Simulation summary

elementary step CCHCHCO* + * → CHCHC* + CO* on Rh(211) by rev-vdW-DF2 (remark: not checked against measurements) => Δ$_r$E for separately adsorbed species -1.01 eV
bond scission of adsorbed CHCH$_2$CHC that gives CCH$_2$CHC* and H* on iridium (211) by optB88-vdW//rev-vdW-DF2 (remark: not checked against measurements) => Δ$_r$E for separately adsorbed species -0.57 eV
organosilicate glass (SiCOH) with CH3/Si = 1/3 (Si$_{30}$C$_{10}$O$_{55}$H$_{30}$ model), reaction Si-O + H2 → Si-H + H-O of one molecule with one Si-O bond, scission of a representative 1.61 Å bond, with 4 O around the attacked silicon and 2 Si subtending 142° at the leaving oxygen by r2SCAN+rVV10 (remark: this method missed its lab check on reaction energies; the glass is a bond-switching model) => energy change on reaction, starting from the free gas and the gas-free glass (negative when favoured) 1.33 eV
SiClN(CH$_3$)$_2$* → N(CH$_3$)$_2$* + SiCl* on Si-terminated tetragonal MoSi$_2$(112) by RPBE//rev-vdW-DF2 (remark: not checked against measurements; the surface itself rearranges) => Δ$_r$E for separately adsorbed species -0.23 eV
amorphous-like RuO$_2$ layer on Ru(0001) with 3.8 surface OH per nm² (modelling Ru's native oxide), reaction Hf(NMe2)4 → C8H23HfN4* + H* (by C-H scission; Hf(NMe2)4 = tetrakis(dimethylamido)hafnium), 1.57 nm² supercell by rev-vdW-DF2//r2SCAN+rVV10 (remark: not checked against measurements; its electronic state is in doubt; one patch of a glass that a learned potential made; other bonds change too) => ΔE, separated reactants → adsorbed products, annealed surface -2.73 eV
a-SiO$_2$ with an OH site density of 4.1 sites/nm², reaction O-[C5H13O2Si]* + Hf(MeCp)2Me(OMe) → O-Hf(MeCp)2(OMe)* + [C5H13O2Si]Me (Hf(MeCp)2Me(OMe) = methoxo(methyl)bis(methylcyclopentadienyl)hafnium) at a full inhibitor layer of trimethoxy(propyl)silane (bound by Si(nPr)(OMe)3 + H* → SiC5H13O2* + CH4O; 2.8 per nm²), less one molecule per cell,, 1.45 nm² supercell by HSE06-D3(BJ)//r2SCAN+rVV10 (remark: not checked against measurements; a spectator ligand has slipped on or left its metal; one patch of a glass that a learned potential made; the slab has a lower form) => adsorbed-product state energy with respect to the isolated reactants 0.33 eV
bare amorphous HfO2, etch step *HfBr2 + HBr(g) → *HfBr2-Br + H (on 1 O) (HBr splitting its H-Br bond; once the site has reacted with 2 HBr), 1.19 nm² cell by RPBE//r2SCAN+rVV10 (remark: not checked against measurements; one patch of a glass that a learned potential made; other bonds change too; the product isn't quite the equation's) => reaction energy referenced to the separated reactants -0.93 eV
elementary step RuCl2(CO)2* + * → RuCl(CO)2* + Cl* on Ru(0001) by RPBE//rev-vdW-DF2 (remark: this method puts whole depositions too far uphill) => Δ$_r$E for separately adsorbed species -0.10 eV
CHOH* dissociation to COH* + H* on the CoSi$_2$(110) surface exposing both Co and Si by optB88-vdW//rev-vdW-DF2 (remark: not checked against measurements) => Δ$_r$E for separately adsorbed species 0.51 eV
reaction CuO(cod)* → Cu(cod)* + O* on Cu(111), cod: 1,5-cyclooctadiene by RPBE//rev-vdW-DF2 (remark: this method puts whole depositions too far uphill) => Δ$_r$E for separately adsorbed species 0.06 eV
amorphous Al2O3 with 7.2 OH per nm², reaction MoF6 → MoF5* + F* at a full inhibitor layer of butylphosphonic acid (bound by BuPO3H2 + OH* → PC4H10O3* + H2O; 5.4 per nm²), less one molecule per cell,, 1.11 nm² cell by r2SCAN+rVV10 (remark: not checked against measurements; one patch of a glass that a learned potential made; the reference layer relaxed to a lower form; the slab has a lower form) => adsorbed-product state energy with respect to the isolated reactants -1.37 eV
native oxide of Co metal (wurtzite CoO(0001) model, 5.7 bridging OH groups per nm²), reaction [C5H7O2]* + MoCl5 → Cl* + [C5H7O2]MoCl4* at a full inhibitor layer of acetylacetone (enol) (bound by Hacac + OH* → C5H7O2* + H2O; 2.8 per nm²), 1.40 nm² supercell by r2SCAN+rVV10 (remark: not checked against measurements) => adsorbed-product state energy with respect to the isolated reactants -2.12 eV
amorphous Si$_3$N$_4$ with 4.3×10¹⁴ cm⁻² NH$_2$ and 4.3×10¹⁴ cm⁻² NH, reaction MeSO3H → O3SMe* + H* (by O-H scission, opening one of the surface's Si-N bonds; MeSO3H = methanesulfonic acid), 1.16 nm² supercell by ωB97M-V//r2SCAN+rVV10 (remark: not checked against measurements; its edge-sharing tetrahedra may be unusually reactive; one patch of a glass that a learned potential made; the slab has a lower form) => adsorbed-product state energy with respect to the isolated reactants -1.38 eV
porous OSG (SiCOH) network of composition Si$_{27}$C$_{18}$O$_{45}$H$_{54}$ with three Si atoms for every two methyl groups, reaction Si-CH3 + HCl → Si-Cl + CH4 of one molecule with one Si-CH3 bond, 3-bond average, typical sites by rev-vdW-DF2 on r2SCAN+rVV10 geometries (remark: the same calculation in r2SCAN+rVV10 missed its lab check on reaction energies; the glass is a bond-switching model) => E(reacted glass) + E(gas-phase by-product) − E(pristine glass) − E(gas-phase reactant) -0.94 eV
bond scission of adsorbed WO$_2$Br$_2$ that gives WO$_2$Br* and Br* on tungsten (110) by optB88-vdW//rev-vdW-DF2 (remark: this method puts whole depositions too far uphill; a bond is so stretched that an adsorbate may be little more than its pieces) => Δ$_r$E for separately adsorbed species -0.24 eV
OH-covered Cu$_2$O(100) (5.6 bridging OH per nm²), a model for native Cu oxide, reaction C6H11O* + H2 → C6H12O + H* at a full inhibitor layer of 3-hexyne (bound by hexyne + H* → C6H11*; 2.8 per nm²), 1.43 nm² supercell by optB88-vdW//r2SCAN+rVV10 (remark: r2SCAN+rVV10 missed its lab check on layers' densities and losses; the gaseous product is hardly bound there) => adsorbed-product state energy with respect to the isolated reactants 0.80 eV